Simulation summary

Within HSE, a 2D sheet of Ti2SiAsTe2 is found to have a work function Φ of 4.81 eV. Within r²SCAN, a (100) slab of tetragonal BaRuP (space group P4/nmm) (slab thickness = 6.0 Å) is found to have a mean density of states in a window of roughly ±0.2 eV centred on E_F of 0.740 states/eV per atom.